Computed values

Q: What does EAM (force field) give for Co2AgAl intermetallic (space group P-6m2)?
A: The elastic constant C44 is 39.49 GPa, the Poisson's ratio (Hill average) is 0.338, the longitudinal speed of sound in a polycrystal is 5.019 km/s, the transverse speed of sound in a polycrystal is 2.481 km/s and the elastic Debye temperature is 343.6 K.